Simulation summary

Formula, Case, Functional, Remark, "Ga 1s binding energy shift without final-state effects, relative to the Ga average in the defect-free film [eV]", Initial-state chemical shift of the Ga 1s XPS binding energy from the same atom's defect-free value [eV]
amorphous InGaZnO4, "Ga atom (bonded to 4 O; 2.67 Å from the defect) at an O vacancy holding two H (charge +2; as one H on metal and a hydroxyl; the missing O was bonded to 3 In and 1 Zn; nearest metals In at 2.0 Å, In at 2.3 Å, In at 2.4 Å, Zn at 2.4 Å and Zn at 3.0 Å)", r²SCAN, "not checked against measurements; a learned potential made the glass; without the cell's charged background, about 0.2 eV higher per unit of positive charge; with the core hole its sign may differ", -0.12, 0.15